compound  space group  method  remark  E<sub>form</sub> [eV per atom]
monoclinic Al<sub>2</sub>S<sub>2</sub>Se  No. 12  rVV10  -  -1.05
orthorhombic CuAg<sub>6</sub>Au<sub>5</sub>  No. 71  rev-vdW-DF2  doubtful: it includes the strain energy of another functional's geometry  -0.04
monoclinic Ni<sub>6</sub>CoFe<sub>3</sub>  No. 11  DFT-HSE06  doubtful: it includes the strain energy of another functional's geometry  -0.15
orthorhombic PdK<sub>2</sub>Te<sub>2</sub>  No. 71  DFT-PBEsol  -  -0.78
monoclinic Au<sub>3</sub>RuIr<sub>4</sub>Ca<sub>4</sub>  No. 10  PET-OMat-S (machine-learned potential)  -  -0.42
rhombohedral VTi<sub>7</sub>CN<sub>7</sub>  No. 160  r2SCAN+SOC  doubtful: it includes the strain energy of another functional's geometry  -1.75
trigonal Rh<sub>2</sub>MoTi<sub>3</sub>  No. 164  DFT-PBEsol  -  -0.66
HfO6SnZn2  P21/c  LAK  doubtful: it includes the strain energy of another functional's geometry  -2.42
triclinic ordered ZrIBr<sub>0.25</sub>Cl<sub>0.75</sub>  No. 1  r2SCAN+D3(BJ)  -  -1.57
rhombohedral NbZr<sub>3</sub>S<sub>8</sub>  No. 166  rVV10  -  -1.53
tetragonal MoV<sub>2</sub>Si  No. 131  rev-vdW-DF2  doubtful: it includes the strain energy of another functional's geometry  -0.45
CaCuAs  P-6m2  mBEEF  doubtful: it includes the strain energy of another functional's geometry  -0.86
cubic RhCoMo<sub>6</sub>  No. 200  SevenNet-0 (machine-learned potential)  -  -0.08
orthorhombic Cu<sub>3</sub>CaO<sub>4</sub>  No. 65  DFT-PBEsol  doubtful  -1.16
Y2NiZn  P4/mmm  DFT-PBEsol  -  -0.36
monoclinic Nb<sub>2</sub>TaCaO<sub>8</sub>  No. 8  DFT-PBEsol  -  -2.81